First-principles data

formula; space group; system; method; result
Ni2InAuSn2; P-4m2; on the lattice of Cu2InAuSn2; r²SCAN+rVV10; N(E) within ~0.2 eV of E_F 0.492 states/eV per atom
K2YRuO6; Fm-3m; -; SG4; N(E) within ~0.2 eV of E_F 0.406 states/eV per atom
Mg3Cu2In; P4/mmm; +1.5% biaxial strain in the (001) plane; LDA; N(E) within ~0.2 eV of E_F 0.300 states/eV per atom
InBSb2; P-4m2; +1.6% uniaxial strain along [001], other dimensions held; HSE06; N(E) within ~0.2 eV of E_F 0.040 states/eV per atom
Zr2CoSi2; Immm; -; r²SCAN+rVV10; N(E) within ~0.2 eV of E_F 0.546 states/eV per atom
TiCu3Al4; P4/mmm; -; PBEsol; "N(E) within ~0.2 eV of E_F 0.472 states/eV per atom; G_H 42.79 GPa; Hill Young's modulus E_H 115.1 GPa; C11 216.5 GPa; C12 49.29 GPa; C13 115.2 GPa"
TaPd5; C2/m; -; PBEsol; "N(E) within ~0.2 eV of E_F 0.497 states/eV per atom; G_H 88.25 GPa; Hill Young's modulus E_H 233.8 GPa; isotropic Poisson ratio (VRH) 0.325; aggregate compressional wave velocity V_P 5.051 km/s; aggregate shear-wave velocity V_S 2.574 km/s"
La2CuZnSi2; P-6m2; -; AM05; N(E) within ~0.2 eV of E_F 0.855 states/eV per atom
SrCuPb; I41md; on the lattice of SrCuGe; PBEsol; N(E) within ~0.2 eV of E_F 0.451 states/eV per atom
TaMo5; Cmmm; at 15 GPa; HSE06; N(E) within ~0.2 eV of E_F 0.411 states/eV per atom
ZrTi2PdO; I4/mcm; -; HSE06; N(E) within ~0.2 eV of E_F 0.611 states/eV per atom
TiCuAl6; P4/mmm; -; rMS-RPBEl; N(E) within ~0.2 eV of E_F 0.541 states/eV per atom
TaRhCu2; I4/mmm; -; vdW-DF; "N(E) within ~0.2 eV of E_F 0.657 states/eV per atom; ⟨v_F⟩ 3.466 10⁵ m/s"
YZrInGa; P4mm; -; r2SCAN; "N(E) within ~0.2 eV of E_F 0.822 states/eV per atom; unscreened plasma energy averaged over polarisation directions 4.226 eV; in-plane Drude plasma frequency 4.602 eV; ω_p ∥ c 3.350 eV; direction-averaged resistivity scaling figure of merit (ρ_0λ) 13.61 10⁻¹⁶ Ω m²; ρλ perpendicular to the c-axis 11.35 10⁻¹⁶ Ω m²"
GaSe; P63/mmc; -; v2-sregTM; "N(E) within ~0.2 eV of E_F 0.382 states/eV per atom; ⟨v_F⟩ 6.762 10⁵ m/s"
TaRh2B4; Immm; +1.5% uniaxial strain along [001], other dimensions held; PBEsol; "N(E) within ~0.2 eV of E_F 0.223 states/eV per atom; E_strain 3.679 meV atom⁻¹; uniaxial stress (tension positive) 8.263 GPa"